Simulation summary

Q: What does r2SCAN+rVV10 give for the band of the O-H stretch of OH bonded to Si (8 modes per cell) at the reacting site before the step O-H* + HfCl4 → O-HfCl3* + HCl on fully OH-passivated Si(111) (one group on each first-layer atom) (1.2 nm² cell) (remark: an idealized termination)?
A: The intensity-weighted average harmonic wavenumber is 3768 cm⁻¹, the 0→1 transition wavenumber (Morse oscillator estimate) is 3579 cm⁻¹ and the harmonic wavenumber after deuteration (H → D) is 2743 cm⁻¹.

Task: estimate the PBEsol result for the band of the Si-O stretch of O bonded to In and Si (one mode per cell) at the reacting site before the step In-O-H* + HfCl4 → In-O-HfCl3* + HCl (earlier: InMe3 binds at O-H and loses Me as CH4, then H2O replaces the grafted group's Me with OH, releasing CH4 (twice)) on low-cristobalite SiO₂(101) (single-silanol coverage: 4.9 nm⁻²) (1.6 nm² cell) (remark: such values missed their lab check in r2SCAN+rVV10).
Answer: harmonic vibrational wavenumber ν̃ 1018 cm⁻¹

Q: What does r2SCAN+rVV10 give for the band of the torsion of CH3 bonded to N (mixed with the skeletal bend at Hf bonded to five N; rock of CH3 bonded to N; one mode per cell) at the reacting site after the step N-H* + Hf(NMe2)4 → N-Hf(NMe2)3* + HNMe2 on AlN(10-10), with one NH2 on each top Al and one H on each top N (0.9 nm² cell) (remark: noisy force constants; the product may have lower forms; less sure, as it couples to atoms that were held)?
A: The harmonic vibrational wavenumber ν̃ is 312 cm⁻¹.

Task: estimate the PBEsol result for the band of the bend of OH bonded to two Zn (the lower in wavenumber of 2 such; 2 modes per cell) at the reacting site after the step O-MoO2Cl* + H2O → O-MoO2(OH)* + HCl (earlier: MoO2Cl2 binds at O-H and loses Cl as HCl) on a-InGaZnO₄ surface at a coverage of 6.9 OH/nm² (1.2 nm² cell) (remark: such values missed their lab check in r2SCAN+rVV10; one small patch, and a learned potential made the glass; the product may have lower forms).
Answer: intensity-weighted average harmonic wavenumber 798 cm⁻¹

Task: estimate the PBEsol at r2SCAN's lattice result for a nearest-neighbor Ag_Zn–Si_Zn pair in ZnO (charge +1, C1 symmetry, local vibrational mode: the 2nd highest of 5) (remark: its lab check passed, but had no case like this).
Answer: ω_harm 798 cm⁻¹

Task: estimate the r2SCAN+rVV10 result for the band of the wag of CH2 bonded to C and Ir (one mode per cell) at the reacting site after the step Pt(MeCp)Me3 → C9H15Pt* + H* (Pt(MeCp)Me3 dissociates at a C-H bond of the ring's methyl) on bare Ir(111) (1.0 nm² cell) (remark: such values missed their lab check in r2SCAN+rVV10; the product may have lower forms).
Answer: harmonic vibrational wavenumber ν̃ 1009 cm⁻¹ and harmonic wavenumber after deuteration (H → D) 793 cm⁻¹

Task: estimate the HSE06 at r2SCAN's lattice result for a nearest-neighbor N_O–Si_Y pair in cubic Y₂O₃ (charge +3, C1 symmetry, local vibrational mode: the 2nd highest of 5) (remark: its lab check passed, but had no case like this).
Answer: ω_harm 914 cm⁻¹

Q: What does r2SCAN+rVV10 give for a loss peak (mostly the C-H stretch of CH3 bonded to N; the 2nd highest in wavenumber of 3 such) in the infrared difference spectrum (after less before, reacting groups only, field normal to the surface, 20 cm-1 line width) of the step NMe2* → MeN=CH2* + H* (earlier: NMe2 is adsorbed alone) on pristine Ru(0001) slab (1.0 nm² cell) (remark: such values missed their lab check in r2SCAN+rVV10; the product may have lower forms)?
A: The harmonic vibrational wavenumber ν̃ is 2808 cm⁻¹.

Q: What does r2SCAN give for a nearest-neighbor Be_In–P_In pair in InP (charge -1, Cs symmetry, local vibrational mode: the 3rd highest of 13 found about its light atoms) (remark: further local modes may be missing; the cell may be too small)?
A: The ω_harm is 454 cm⁻¹ and the harmonic vibrational frequency (64-site supercell, single k-point) is 452 cm⁻¹.

Task: estimate the r2SCAN result for a nearest-neighbor Li_Ga–Mn_Ga pair in GaN (charge -1, Cs symmetry, local vibrational mode: the 3rd highest of 7, mostly of atoms other than the defect's Li, in a phonon gap) (remark: its lab check passed, but had no case like this).
Answer: ω_harm 497 cm⁻¹, ω_harm (⁶Li substituted for ⁷Li at the defect Li) 499 cm⁻¹ and harmonic frequency ω with nitrogen-15 substituted for one nitrogen-14 atom at a distance of 2.02 Å from the defect's lithium 491 cm⁻¹

Q: What does rev-vdW-DF2 give for the band of the antisymmetric Hf-N stretch of NH2 bonded to Hf (mixed with the motion of the slab's own bonds; the higher in wavenumber of 2 such; one mode per cell) at the reacting site after the step N-H* + N-Hf(NH2)3* → (N)2Hf(NH2)2* + NH3 (earlier: HfCl4 binds at N-H and loses Cl as HCl, then NH3 replaces the grafted group's Cl with NH2, releasing HCl (three times)) on β-Si3N4(0001) with 6.0 NH2 and 6.0 NH per nm² (1.5 nm² cell) (remark: such values missed their lab check in r2SCAN+rVV10; the product may have lower forms; less sure, as it couples to atoms that were held)?
A: The harmonic vibrational wavenumber ν̃ is 543 cm⁻¹.

Task: estimate the r2SCAN result for Mo on W's site next to interstitial H in 2H-WSe2 (space group P63/mmc) (2H polytype, at the measured lattice, charge 0, C2v symmetry, local vibrational mode: the highest of 3).
Answer: ω_harm 1327 cm⁻¹, harmonic vibrational frequency (72-site supercell, single k-point) 1304 cm⁻¹ and harmonic LVM frequency ω after D-for-H substitution at the defect 941 cm⁻¹

Task: estimate the HSE06 at r2SCAN's lattice result for a nearest-neighbor La_Zr–Si_Hf pair in ordered Hf₀.₅Zr₀.₅O₂ (space group No. 7) (polar orthorhombic phase, Hf and Zr in alternate (001) planes, charge -1, C1 symmetry, local vibrational mode: the 2nd highest of 3) (remark: its lab check passed, but had no case like this; may lie within the host's longitudinal optical band).
Answer: ω_harm 837 cm⁻¹

Task: estimate the r2SCAN result for La on Al's site next to interstitial O in α-Al2O3 (space group R-3c) (charge 0, C1 symmetry, local vibrational mode: the highest of 2, mainly a stretch of O-O) (remark: its lab check passed, but had no case like this).
Answer: ω_harm 1077 cm⁻¹, harmonic wavenumber after ¹⁶O → ¹⁸O isotopic substitution of the defect's oxygen 1046 cm⁻¹ and harmonic wavenumber after ¹⁶O → ¹⁸O isotope substitution at an O site 1.43 Å from the defect O atom 1051 cm⁻¹

Q: What does HSE06 at r2SCAN's lattice give for a nearest-neighbor Si_Hf–W_Hf pair in baddeleyite-type HfO₂ (charge 0, C1 symmetry, local vibrational mode: the highest of 2, mainly a stretch of O-Si) (remark: its lab check passed, but had no case like this)?
A: The ω_harm is 939 cm⁻¹.

Q: What does r2SCAN+rVV10 give for the band of the in-plane vibration of H bonded to three Rh (the higher in wavenumber of 2 such; one mode per cell) at the reacting site before the step Br* + H* → HBr (earlier: HBr dissociates at a bond to H) on pristine Rh(111) slab (1.0 nm² cell) (remark: such values missed their lab check in r2SCAN+rVV10)?
A: The harmonic vibrational wavenumber ν̃ is 801 cm⁻¹ and the harmonic wavenumber after deuteration (H → D) is 567 cm⁻¹.

Q: What does rev-vdW-DF2 give for the band of the antisymmetric Si-C stretch of CH3 bonded to Mo and Si (one mode per cell) at the reacting site before the step F* + SiMe3* → SiMe3F (earlier: SiMe3F dissociates at its bond to F) on pristine Mo(110) slab (1.1 nm² cell) (remark: such values missed their lab check in r2SCAN+rVV10)?
A: The harmonic vibrational wavenumber ν̃ is 625 cm⁻¹.

Task: estimate the r2SCAN result for a nearest-neighbor B_Mg–Ti_Mg pair in MgO (charge +1, C1 symmetry, local vibrational mode: the 3rd highest of 4, mostly of atoms other than the defect's B) (remark: its lab check passed, but had no case like this).
Answer: ω_harm 860 cm⁻¹ and harmonic vibrational frequency with the defect's ¹¹B replaced by ¹⁰B 861 cm⁻¹

Q: What does rev-vdW-DF2 give for the band of the bend of OH bonded to two La (the highest in wavenumber of 3 such; one mode per cell) at the reacting site before the step O-H* + MoO2Cl2 → O-MoO2Cl* + HCl on hydroxylated hexagonal La₂O₃(0001) with 10.0 × 10¹⁴ OH per cm² (1.2 nm² cell) (remark: such values missed their lab check in r2SCAN+rVV10; one of several forms of this termination)?
A: The harmonic vibrational wavenumber ν̃ is 750 cm⁻¹.

Q: What does RPBE at r2SCAN's lattice give for a nearest-neighbor O_As–Sn_Ga pair in GaAs (charge 0, C3v symmetry, local vibrational mode: the only one, 2-fold degenerate)?
A: The harmonic vibrational frequency (64-site supercell, single k-point) is 389 cm⁻¹.

Task: estimate the HSE06 at r2SCAN's lattice result for Al on Ga's site next to interstitial O in β-Ga2O3 (space group C2/m) (charge 0, at a 6-fold site of Ga and a 3-fold site of O, C1 symmetry, local vibrational mode: the only one, mainly a stretch of O-O) (remark: its lab check passed, but had no case like this).
Answer: harmonic vibrational frequency (80-site supercell, single k-point) 1092 cm⁻¹